Computed values

HSE06 run on tetragonal H1 I2 K1 (100) [I4/mcm], 3.9 Å slab finished: VBM depth below vacuum = 6.93 eV
PBEsol run on monoclinic Hg1 S2 Te3 Zn4 (010) [Cm], 8.3 Å slab finished: VBM depth below vacuum = 5.36 eV
HSEsol run on monoclinic Al1 N4 Sc1 Y2 (010) [C2/m], 6.5 Å slab (remark: doubtful: the cells may differ in a second way, such as a distortion that only some of them made, so their differences needn't come from the stated change) finished: VBM depth below vacuum = 3.55 eV
HISS run on trigonal Cd1 Mg1 Se3 Zn1 (11-20) [P3m1], 6.2 Å slab finished: VBM depth below vacuum = 6.64 eV
sX-LDA run on CsAcSSe [R3m], (11-20) surface, 6.7 Å film finished: VBM depth below vacuum = 4.31 eV
HSE06 run on trigonal Mg1 Pb2 S2 Se1 (11-20) [P3m1], 6.1 Å slab finished: VBM depth below vacuum = 5.03 eV
HSE12s run on Ba2SiO4 [P21/m], (010) surface, 5.7 Å film finished: VBM depth below vacuum = 5.59 eV
HSE06 run on BaZn2Bi2 [P-3m1], (10-11) surface, 10.8 Å film finished: VBM depth below vacuum = 3.83 eV
HSE06 run on Cd3Zn3S4Se2 [C2], (100) surface, 18.1 Å film finished: VBM depth below vacuum = 6.50 eV
rev-vdW-DF2 run on monoclinic Ga3 In3 Se4 Te2 [Cm], free-standing 2D crystal, 2-layer stack (remark: doubtful) finished: VBM depth below vacuum = 5.43 eV
HSE06 run on Cu2MoSe4 [I-42m], sheet, 1 layer finished: VBM depth below vacuum = 5.83 eV
r²SCAN+D3(BJ)-ATM+SOC run on hexagonal K1 Sb1 Sr1 (10-10) [P63/mmc], 15.0 Å slab finished: VBM depth below vacuum = 3.64 eV